Calculated properties

At the r²SCAN level, Cr₄Al₃ [I4/mmm, #139] shows a net magnetic moment of 0.00 μB per atom.
At the HSE level, Na6OTe2 [P-3m1] shows a theoretical least direct gap of 2.46 eV.